Simulation summary

Cr/W(100) (single adatom) | RPBE (remark: the same calculation in r2SCAN+rVV10 missed its lab check on metal adatoms; functionals disagree on its spin) | adsorption energy from the free atom (negative if bound): -3.252 eV